DFT results

1. caesium niobate (space group P21/c): r2SCAN shifted to the HSE06 gap lowest photon energy with direct absorption coefficient α_dir ≥ 1 μm⁻¹ 5.11 eV, computed absorption edge offset above E_g 0.05 eV, lowest photon energy with direct absorption coefficient α_dir ≥ 10 μm⁻¹ 5.46 eV, direct contribution to the absorption coefficient at 589 nm 0.00 per μm, ideal PCE at 0.5 μm absorber thickness (direct transitions only) 0.0 %